DFT results

amorphous In-Ga-Zn oxide (In:Ga:Zn = 4:2:3), O atom (bonded to 3 In; to 3 In and 1 Zn without the defect; 3.51 Å from the defect) at interstitial H (charge +1; as a hydroxyl; nearest metals In at 2.6 Å, In at 2.7 Å, In at 2.8 Å, In at 2.9 Å and Ga at 3.1 Å) / r2SCAN (remark: such values missed their lab check; a learned potential made the glass; the sign means little, as η is near 1) / ¹⁷O quadrupolar coupling constant C_Q -2.99 MHz / electric-field-gradient (EFG) asymmetry η 0.95
a-In-Zn-O (cation ratio In:Zn = 5:1), O atom (bonded to 3 In at 2.05 to 2.22 Å), quenched structure 3, no defects / HSE06 on r2SCAN geometries (remark: such values missed their lab check; a learned potential made the glass) / ¹⁷O quadrupolar coupling constant C_Q -3.57 MHz
a-InGaZnO (In:Ga:Zn = 2:3:1), O atom (bonded to 1 In and 3 Ga at 1.89 to 2.47 Å), quenched structure 3, no defects / HSE06 on r2SCAN geometries (remark: such values missed their lab check; a learned potential made the glass) / ¹⁷O quadrupolar coupling constant C_Q -2.47 MHz
a-InGaZnO (In:Ga:Zn = 10:1:1), O atom (bonded to 2 In, 1 Ga and 1 Zn at 1.87 to 2.18 Å), quenched structure 5, no defects / r2SCAN (remark: such values missed their lab check; a learned potential made the glass) / ¹⁷O quadrupolar coupling constant C_Q 3.13 MHz / electric-field-gradient (EFG) asymmetry η 0.34
a-InGaZnO (In:Ga:Zn = 3:1:1), O atom (bonded to 1 In, 1 Ga and 1 Zn; 3.48 Å from the defect) at interstitial H (charge -1; as a hydroxyl; nearest metals Zn at 2.5 Å, In at 2.6 Å, In at 2.6 Å, Ga at 2.6 Å and In at 2.9 Å) / LAK on r2SCAN geometries (remark: such values missed their lab check; a learned potential made the glass; metals trap two of the electrons, and in HSE06 such forms are almost never as stable as charge +1; includes a lasting rearrangement of the glass) / ¹⁷O quadrupolar coupling constant C_Q 4.12 MHz
In2O3 (amorphous), O atom (bonded to 4 In; 3.50 Å from the defect) (the lower in coupling of 2 such) at an O vacancy (charge +2; the missing O was bonded to 3 In; nearest metals In at 2.2 Å, In at 2.3 Å, In at 2.4 Å, In at 3.1 Å and In at 3.2 Å) / LAK on r2SCAN geometries (remark: such values missed their lab check; a learned potential made the glass) / ¹⁷O quadrupolar coupling constant C_Q -2.69 MHz
a-In-Ga-O (cation ratio In:Ga = 2:1), O atom (bonded to 3 In and 1 Ga; 3.15 Å from the defect) at interstitial H (charge -1; as a hydroxyl; nearest metals In at 2.5 Å, Ga at 2.7 Å, In at 2.8 Å, In at 2.8 Å and Ga at 2.9 Å) / HSE06 on r2SCAN geometries (remark: such values missed their lab check; a learned potential made the glass; it may ionize in a larger cell; metals trap two of the electrons, and in HSE06 such forms are almost never as stable as charge +1; includes a lasting rearrangement of the glass) / ¹⁷O quadrupolar coupling constant C_Q 2.64 MHz
amorphous In-Zn oxide (In:Zn = 2:1), O atom (neighbours In at 2.08 Å (which has 6 O), In at 2.10 Å (5 O), In at 2.23 Å (3 O); 2.43 Å from the defect) at an O vacancy with one H 3.1 Å away (charge -1; as H on metal; the missing O was bonded to 3 In; the metals nearest to the vacant site are In at 1.5 Å, In at 2.1 Å, In at 2.4 Å, Zn at 2.4 Å and In at 3.6 Å) / r2SCAN (remark: such values missed their lab check; a learned potential made the glass; it may ionize in a larger cell; metals trap two of the electrons, and in HSE06 such forms are almost never as stable as charge +1; includes a lasting rearrangement of the glass) / ¹⁷O quadrupolar coupling constant C_Q 5.22 MHz / electric-field-gradient (EFG) asymmetry η 0.29
a-In-Ga-O (cation ratio In:Ga = 1:5), O atom (bonded to 1 In and 2 Ga at 1.83 to 2.16 Å), quenched structure 4, no defects / HSE06 on r2SCAN geometries (remark: such values missed their lab check; a learned potential made the glass; the sign means little, as η is near 1) / ¹⁷O quadrupolar coupling constant C_Q 3.74 MHz
a-In-Zn-O (cation ratio In:Zn = 1:1), O atom (bonded to 4 In; 3.90 Å from the defect) at an O vacancy holding two H (charge +2; as one H on metal and a hydroxyl; the missing O was bonded to 3 In and 1 Zn; nearest metals Zn at 1.8 Å, In at 2.2 Å, In at 2.3 Å, In at 2.8 Å and In at 3.0 Å) / LAK on r2SCAN geometries (remark: such values missed their lab check; a learned potential made the glass; the sign means little, as η is near 1) / ¹⁷O quadrupolar coupling constant C_Q 1.57 MHz
amorphous In-Ga-Zn oxide (In:Ga:Zn = 1:2:1), O atom (bonded to 1 In, 1 Ga and 1 Zn; 2.97 Å from the defect) at interstitial H (charge +1; as a hydroxyl; nearest metals Zn at 2.3 Å, In at 2.4 Å, Ga at 2.6 Å, In at 2.6 Å and Ga at 2.8 Å) / LAK on r2SCAN geometries (remark: such values missed their lab check; a learned potential made the glass) / ¹⁷O quadrupolar coupling constant C_Q 4.28 MHz
a-InGaZnO (In:Ga:Zn = 2:1:2), O atom (bonded to 1 In, 2 Ga and 1 Zn; 2.84 Å from the defect) at interstitial H (charge -1; as H on metal; nearest metals Ga at 1.7 Å, In at 1.8 Å, Zn at 3.0 Å, In at 3.0 Å and Zn at 3.1 Å) / r2SCAN (remark: such values missed their lab check; a learned potential made the glass; usually not the lowest form at this charge; includes a lasting rearrangement of the glass) / ¹⁷O quadrupolar coupling constant C_Q 2.02 MHz / electric-field-gradient (EFG) asymmetry η 0.55